Simulation summary

Within DFT-PBE, the (010) surface plane of O4ScTa [C2/c] (16.2 Å thin film) is found to have a calculated minimum direct band gap of 3.696 eV.
Within DFT-PBE, F4Li3Na [Pm-3m] is found to have a mass density of 2.538 g/cm^3, a mean nearest-neighbour (NN) spacing of 2.140 angstrom, an a of 4.280 angstrom, an average distance d_avg from Li to the 6 nearest atoms of 2.140 angstrom and an average distance d_avg from Na to the 6 nearest atoms of 2.140 angstrom.
An ultrathin sheet of BN [Fmm2] (number of layers: 4) was studied in HSE06@PBE, where its CBM depth below vacuum equals 1.52 eV. In experiments on BN (cubic, F-43m), the electron affinity is -0.3 eV.
Within DFT-PBEsol, the (11-20) surface plane of GeSeSnTe [R3m] (6.3 Å thin film) is found to have a mean nearest-neighbour (NN) spacing of 2.637 angstrom, a film thickness measured between the outermost atomic centers of 4.194 angstrom and a shortest interatomic distance d_min of 2.556 angstrom.
The (010) surface plane of HfSi4Ti [Amm2] (7.2 Å thin film) was studied in DFT-PBEsol, where its average DOS within approximately ±0.2 eV of the Fermi level equals 0.720 states/eV per atom.
The (11-20) surface of Ti2Sn [P63/mmc] (9.4 Å film) was studied in DFT-PBEsol, where its work function Φ equals 4.35 eV.
Within DFT-PBEsol, the (110) surface plane of Pt [Fm-3m] (6.9 Å thin film) is found to have a work function Φ of 5.20 eV. When it is measured, the work function is 5.35 eV (fcc, (110) face).
Within DFT-PBEsol, the (110) surface plane of AlSiY [Cmcm] (3.7 Å thin film) is found to have a work function Φ of 3.25 eV.
Ba2CuO3 [Immm] was studied in MACE-MPA-0 (machine-learned potential), where its formation energy from the elements equals -2.07 eV per atom.
A neutral missing oxygen atom (v_O) (site 1 of 5) in FeHLiO5P [P-1] (vs. pure elements, 36 atoms/cell) was studied in DFT-PBE (remark: not the ground state), where its defect formation enthalpy ΔHf equals 3.92 eV.
Within DFT-r2SCAN, the (110) surface plane of bcc Fe (13.8 Å thin film) is found to have an average DOS within approximately ±0.2 eV of the Fermi level of 0.891 states/eV per atom, a spin polarization ratio near the Fermi energy of -69.65 % and a maximum local spin moment of 2.946 μ_B.
The (100) surface plane of Ge2IrNi [Pmn21] (5.4 Å thin film) was studied in MACE-MPA-0 (machine-learned potential), where its surface energy γ equals 1.42 J/m².